Simulation summary

Crystal; Symmetry; Functional; Remark; Result
CaLaAl3O7; P21; r²SCAN; signs depend on the cell's orientation; "piezoelectric stress constant (e14) -0.01 C/m²; piezoelectric stress constant (e16) 0.13 C/m²; piezoelectric stress constant (e21) 0.15 C/m²; piezoelectric stress constant (e22) 0.25 C/m²; piezoelectric stress constant (e23) -0.20 C/m²; piezoelectric stress constant (e25) -0.36 C/m²"
BiIrS; P213; r²SCAN; -; "maximum thickness-shear electromechanical coupling coefficient k² 0.0 %; highest e31,f under substrate clamping 0.05 C/m²; (e31,f²/ε)_max 0 GPa"